Calculated properties

r²SCAN gives PaMn2 in P63/mmc, #194 an E_f of -0.02 eV/atom.

r2SCAN+rVV10 gives GeBr2 in Cmcm, #63 an E_f of -0.54 eV/atom.